Calculated properties

SevenNet-0 (machine-learned potential) gives Na2ScInCl6 in R3 (R3 order with 25% unlike pairs) an energy relative to the R3 order with 100% unlike pairs of -3.867 meV/atom. DFT (PBEsol) predicts that NaBi2TaO6 in R3 (R3 order with 29% unlike pairs) has an energy relative to the R3 order with 100% unlike pairs of 33.10 meV/atom. HSEsol predicts that Mg2RuFeO6 in R3 (R3 order with 23% unlike pairs) (remark: doubtful: it includes the strain energy of another functional's geometry) has an energy relative to the R3 order with 100% unlike pairs of -58.15 meV/atom.